Calculated properties

r2SCAN+U run on Ba2FMnO3 (space group P4/nmm, no. 129) finished: phonon free energy F_ph(50 K) = 43 meV atom⁻¹, phonon free energy F_ph(100 K) = 40 meV atom⁻¹, phonon free energy F_ph(200 K) = 26 meV atom⁻¹, phonon free energy F_ph(298 K) = 2 meV atom⁻¹, phonon free energy F_ph(600 K) = -112 meV atom⁻¹, phonon free energy F_ph(1000 K) = -322 meV atom⁻¹
HSE06 with spin–orbit coupling run on Ca2SnTe3 (space group Immm, no. 71) finished: intrinsic conductivity normalised by the relaxation time τ at 900 K = 0.0035 ×10¹⁸ per Ω m s
DFT-r2SCAN run on GeIrS (space group P21/c, no. 14), calculated at 300 K finished: wavenumber below which vibrational modes carry 50% of the heat current = 70 cm-1, wavenumber below which vibrational modes carry 90% of the heat current = 117 cm-1
HSE06 with spin–orbit coupling run on Ge3TeSe2 (space group P3m1), holes finished: Seebeck coefficient α for a doping density of 1e+18/cm³ at 300 K = 469 μV K⁻¹, Seebeck coefficient α for a doping density of 1e+19/cm³ at 300 K = 273 μV K⁻¹, Seebeck coefficient α for a doping density of 1e+20/cm³ at 300 K = 94 μV K⁻¹, Seebeck coefficient α for a doping density of 1e+21/cm³ at 300 K = 43 μV K⁻¹